First-principles data

1. low-density amorphous InGaZnO4 (4.75 g/cm³), O atom (bonded to 2 In and 1 Ga; 2.75 Å from the defect) at interstitial H (charge -1; as H on metal; nearest metals Ga at 1.7 Å, Zn at 1.7 Å, Zn at 3.4 Å, In at 3.6 Å and Zn at 3.6 Å): HSE06 on r²SCAN geometries (remark: such values missed their lab check; a learned potential made the glass; usually not the lowest form at this charge) ¹⁷O quadrupolar coupling constant C_Q 4.13 MHz